Computed values

## Y2NiPt3Al2 [P3m1]
DFT-r2SCAN results
electric field gradient Vzz at Ni: -1.89 ×10²¹ V/m²
nickel electric field gradient (EFG) asymmetry parameter: 0.00
Ni quadrupolar coupling constant CQ (absolute value): 7.41 MHz
highest pure quadrupole resonance frequency of nickel: 3.70 MHz

## C₁₃H₁₆ClNOS [P-1]
r2SCAN+rVV10 results
average atomic basin volume of carbon from Bader analysis: 10.2 Å³
average atomic basin volume of hydrogen from Bader analysis: 6.1 Å³
average atomic basin volume of oxygen from Bader analysis: 15.5 Å³
average atomic basin volume of nitrogen from Bader analysis: 10.5 Å³
average atomic basin volume of sulfur from Bader analysis: 21.6 Å³
average atomic basin volume of chlorine from Bader analysis: 33.1 Å³

## BaMg4Ge3 [P4/mmm]
DFT-r2SCAN results
smallest germanium–germanium separation d_min: 2.59 Å
first-neighbor distance r(Mg–Ge): 2.76 Å
first-neighbor distance r(Ba–Ge): 3.52 Å

## Li₂TlInF₆ [R-3]
DFT-r2SCAN results
electron effective mass m*: 0.88 mₑ

## Zr₃PdPt₂Zn₃ [P-62m]
DFT-r2SCAN results
stiffness matrix element C11: 219 GPa
stiffness matrix element C12: 122 GPa
stiffness matrix element C13: 134 GPa
stiffness matrix element C33: 165 GPa
stiffness matrix element C44: 68.6 GPa

## Ge₃AsTe₄ [Imm2]
r2SCAN+rVV10 results
volumetric mass density: 6.40 g/cm^3

## Na3UI2Br6 [C2/m]
r2SCAN+U results
energy above the ground-state hull: 79 meV atom⁻¹
volumetric mass density: 4.04 g/cm^3

## Hf₃Rh₂IrGa₃ [P-62m]
DFT-r2SCAN results
formation energy from the elements: -0.87 eV per atom

## LiMnIO₆ [P312]
r2SCAN shifted to the HSE06 gap results
static refractive index n(0): 2.07
high-frequency relative permittivity: 4.27
real refractive index (589 nm): 2.13
zero-frequency electronic birefringence Δn(0): 0.221
double refraction for 589 nm light: 0.251
V-number: 22

## SmOs4B4 [P42/n]
DFT-r2SCAN results
average Sm Bader charge: 1.72 e
average Os Bader charge: -0.26 e
average B Bader charge: -0.17 e

## La5Ag4In [P4/mmm]
DFT-r2SCAN results
ε2 at 0.5 eV excluding the intraband (Drude) term: 66
ε2 at 0.75 eV excluding the intraband (Drude) term: 37
ε2 at 1 eV excluding the intraband (Drude) term: 26
ε2 at 1.25 eV excluding the intraband (Drude) term: 24
ε2 at 1.5 eV excluding the intraband (Drude) term: 19
ε2 at 2 eV excluding the intraband (Drude) term: 14

## RbInPaCl₆ [P-31c]
r2SCAN+rVV10 results
Js: 0.038 T

## olivine MnFeSiO₄
r2SCAN+U results
electron effective mass m*: 0.47 mₑ

## Mg8NiPt2 [C2/m]
DFT-r2SCAN results
small-sphere absorption in water over the 400–700 nm range: 19 μm²/μm³
small-sphere absorption in water over the 700–1350 nm range: 3.8 μm²/μm³

## Sc₂ZrPd₃ [P4/mmm]
DFT-r2SCAN results
magnetization M: 0.00 Bohr magnetons per atom

## RbTlFe₂Br₈ [P-1]
r2SCAN+U+rVV10 results
atomic volume: 35.8 A^3/atom

## SrB2O4 [Cccm]
r2SCAN + SOC results
spin splitting of the valence band: 0.00 meV
valence-band linear Rashba/Dresselhaus spin-splitting coefficient: 0.00 eV Å
magnitude of the conduction-band spin splitting: 0.00 meV
spin-splitting coefficient αCB: 0.00 eV Å

## BaMg5 [F-43m]
DFT-r2SCAN results
reflection dip wavelength λ_dip: 410 nm
reflectivity at the dip wavelength: 75 %

## Ba₃CuPtO₆ [C2/c]
DFT-r2SCAN results
bulk-to-shear modulus ratio: 2.26
longitudinal speed of sound: 4.62 km s⁻¹
vt: 2.44 km s⁻¹
Debye velocity: 2.73 km s⁻¹
Debye temperature: 324 K
minimal lattice thermal conductivity (k_min): 0.84 W/(m K)

## LaMnAgSi2 [I-4m2]
DFT-r2SCAN results
density of states at the Fermi level: 0.40 per eV per atom

## AgMnInTe₃ [Cm]
r2SCAN+rVV10 results
stiffness matrix element C44: 15.6 GPa
stiffness matrix element C55: 13.3 GPa
stiffness matrix element C66: 9.2 GPa
stiffness matrix element C15: -0.9 GPa
stiffness matrix element C25: -4.0 GPa
stiffness matrix element C35: 6.1 GPa

## BaAuSn2 [Cmcm]
DFT-r2SCAN results
ρλ product along the least favorable axis: 62.3 ×10⁻¹⁶ Ω m²

## C₆H₆Br₂Cl₂CuN₄ [P2₁/c]
r2SCAN+rVV10 results
calculated Eg^dir: 1.33 eV

## RbDyMgTe₃ [Cmcm]
r2SCAN+rVV10 results
formation energy from the elements: -1.43 eV per atom